compound; space group; method; unsigned on-site spin magnetic moment (U, w/ SOC) [μ_B]; net μ_spin (SOC) [μB per formula unit]
UNI; #129; r2SCAN+rVV10; 1.49; 1.87